1. tetragonal Ag₂BeGeS₄ [No. 82]: DFT-HSE06 average electron effective mass 0.24 m0
2. Mg2YSbO6 [R-3]: DFT-HSE06 average electron effective mass 0.42 m0
3. rhombohedral ScRbC₂S₆ [No. 148]: DFT-r2SCAN (remark: doubtful) average electron effective mass 0.77 m0
4. orthorhombic PbMg₂GeN₄ [No. 31]: DFT (LDA) average electron effective mass 0.14 m0
5. cubic TaRhBa₂O₆ [No. 225]: DFT-r2SCAN (remark: doubtful) average electron effective mass 0.44 m0
6. monoclinic Rb₃I₂ClF₆ [No. 12]: DFT-PBEsol average electron effective mass 0.93 m0
7. Pb2HfZrO6 [P1]: DFT (LDA) average electron effective mass 0.33 m0
8. trigonal AlInCaCl₆ [No. 149]: DFT-PBEsol average electron effective mass 0.81 m0